Fe3Al [No. 194] by DFT-HSE06 => magnetic moment 2.1 μB per atom; vs measured: Fe3Al (Fm-3m): saturation moment per atom 1.3 μB
La6ZnBi2 [No. 189], (10-10) surface plane, 15.0 Å thick by DFT-HSE06 => theoretical band gap 0.0 eV